First-principles data

Task: estimate the r2SCAN result for La<sub>3</sub>ScAu<sub>2</sub> [Ibam].
Answer: interband ε2 (0.5 eV) 45, interband ε2 (0.75 eV) 34, interband ε2 (1 eV) 30, interband ε2 (1.25 eV) 31, interband ε2 (1.5 eV) 27 and interband ε2 (2 eV) 21